Bi₃₅GaIn₃₆O(001) in Cm by r2SCAN meta-GGA -> adsorption energy of intact H₂O (r²SCAN) -0.49 eV
Al₂B₆Ni₂₀V(111) in Fm-3m by r2SCAN meta-GGA -> adsorption energy of intact H₂O (r²SCAN) -0.73 eV
AlCu₆Ge₂Ni₇(001) in Pmmm by r2SCAN meta-GGA -> adsorption energy of intact H₂O (r²SCAN) -0.50 eV
Ir₃Si(010) in Cmcm by r2SCAN meta-GGA -> adsorption energy of intact H₂O (r²SCAN) -0.39 eV
Ir6ZnAl5 in Cmmm, (201) surface by r2SCAN meta-GGA -> adsorption energy of intact H₂O (r²SCAN) -0.53 eV
CoNi₇(211) in Fm-3m by r2SCAN meta-GGA -> adsorption energy of intact H₂O (r²SCAN) -0.70 eV
Ta4Ag3Al4C2 in R3m, (0001) surface by r2SCAN meta-GGA -> adsorption energy of intact H₂O (r²SCAN) -0.29 eV
Ge₂LiNi₂(11-20) in P-3m1 by r2SCAN meta-GGA -> adsorption energy of intact H₂O (r²SCAN) -0.74 eV
Ba₃CaO₁₀RuSn₂(001) in P-1 by r2SCAN meta-GGA -> adsorption energy of intact H₂O (r²SCAN) -1.36 eV
Ca₂O₇Ru₂Sr(100) in Cmc2₁ by r2SCAN meta-GGA -> adsorption energy of intact H₂O (r²SCAN) -1.07 eV
As₃KSi₈(001) in P2₁/m by r2SCAN meta-GGA -> adsorption energy of intact H₂O (r²SCAN) -0.81 eV
Ag₂Al₂CTa₂(0001) in R-3m by r2SCAN meta-GGA -> adsorption energy of intact H₂O (r²SCAN) -0.28 eV
Ge₂MgRh₃(001) in Pnma by r2SCAN meta-GGA -> adsorption energy of intact H₂O (r²SCAN) -0.76 eV
In₁₂PSn₁₀Te₂₃Y₂(010) in Imm2 by r2SCAN meta-GGA -> adsorption energy of intact H₂O (r²SCAN) -0.90 eV
Bi₅Se₈(100) in F-43m by r2SCAN meta-GGA -> adsorption energy of intact H₂O (r²SCAN) -0.35 eV
CuNi₂(001) in Pmmn by r2SCAN meta-GGA -> adsorption energy of intact H₂O (r²SCAN) -0.47 eV